First-principles data

ZnScGaO₄ (No. 160)
functional: DD-r2SCANH with spin-orbit coupling
calculated E_gap: 5.24 eV

Ti₅Rh₆Al (No. 71)
functional: DFT (r2SCAN)
average volume per atom: 14.5 Å3/atom

ZrTiSi₂ (No. 31)
functional: DFT-PBEsol
density: 5.10 g/cc
energy relative to competing phases: 24 meV per atom
density of states at the Fermi energy: 0.26 per eV per atom

Mo3CoB3 (Cmcm)
functional: DFT (r2SCAN)
average volume per atom: 10.2 Å3/atom

Ta₄Ni₉Cu₃ (No. 25), (011) slab, spin-paired calculation
functional: DFT (r2SCAN)
specific surface energy: 2.66 J m⁻²

Pt₃Sn₂Sb₄ (No. 61)
functional: DFT (r2SCAN)
magnetic moment: 0.00 μB per atom

hexagonal BaAl2O4 (P63)
functional: derived from HSE06, and from the study of self-trapping (r2SCAN, with the carrier's self-interaction removed), with any spin-orbit correction
calculated separation of the self-trapped hole level from the CBM (any SOC correction included in the gap): 3.62 eV

β-zirconium molybdate
functional: G0W0 with the Bethe-Salpeter equation (from r2SCAN)
remark: estimated for the indirect exciton, with the direct one at 3.96 eV
calculated E_g^opt (G0W0+BSE): 3.84 eV

Gd7ScNb8O32 (C2)
functional: hybrid DFT (HSE06)
calculated E_gap: 5.16 eV

UCoAl (P-62m)
functional: DFT (r2SCAN)
maximum on-site magnetic moment: 1.79 Bohr magnetons
μ_0M_s: 0.39 T
spin polarization ratio at the Fermi energy (absolute value): 1 %

Ba₄Ga₃Si (No. 25), (001) slab
functional: RPBE
RPBE E_ads(NH₃, molecular): -0.39 eV

Pd₁₅InBi₄ (No. 123)
functional: DFT (r2SCAN)
ΔH_f: -0.28 eV atom⁻¹

B2 YRh (Pm-3m), (110) surface
functional: the study of a molecule's splitting in DFT (r2SCAN, on a path from the gas that only a learned potential relaxed)
remark: on (110)
DFT-r2SCAN reaction barrier for H₂ dissociation starting from the free molecule and clean surface: 0 eV

CsBiZnTe₃ (No. 63)
functional: r2SCAN+rVV10
ΔH_f: -0.69 eV atom⁻¹

In₂TeS₄ (No. 87)
functional: r2SCAN+rVV10
density: 4.51 g/cc
energy relative to competing phases: 48 meV per atom
cohesive energy E_c: 3.38 eV atom⁻¹

Mg3Hg2S5 (I-4m2)
functional: r2SCAN+rVV10
ΔH_f: -1.06 eV atom⁻¹

USbAs (No. 129), (101) slab
functional: r2SCAN+rVV10
specific surface energy: 1.07 J m⁻²

La₃ScO₆ (No. 206)
functional: DFT (r2SCAN)
average volume per atom: 16.6 Å3/atom

Sc₇In₂₄SbS₄₈ (No. 146)
functional: r2SCANh
calculated E_gap: 1.64 eV

Ir2Si3 (P63/mmc), (10-10) surface
functional: DFT (r2SCAN)
E_vac − E_F: 4.92 eV

Mg5Al2 (Ibam), (121) surface
functional: DFT (r2SCAN)
specific surface energy: 0.76 J m⁻²

BaThTe4 (C2/m)
functional: r2SCAN+rVV10
magnetic moment: 0.00 μB per atom

PrMnO4 (I41/amd), (100) surface
functional: band alignment (HSE06, as a correction to r2SCAN+rVV10)
remark: 4f levels left out
minimum band offset relative to silicon (HSE06): 0.03 eV
hole barrier height from Si (HSE06, most stable facet): 2.04 eV
HSE06 electron injection barrier from silicon at the most stable face: 0.03 eV

HT-TiPtGe (Pnma), (210) surface
functional: DFT (r2SCAN)
specific surface energy: 1.50 J m⁻²